Calculated properties

Within r²SCAN+U and HSE06, CrFeO4F in #15 is found to have a static relative permittivity of 12.4.
MnCaGe in #129 was studied in r²SCAN+U and HSE06, where its frequency of the strongest IR mode equals 188 1/cm, its IR intensity of the most intense mode equals 355 km/mol, its total infrared intensity equals 915 km/mol and its maximum polar LO phonon wavenumber equals 230 1/cm.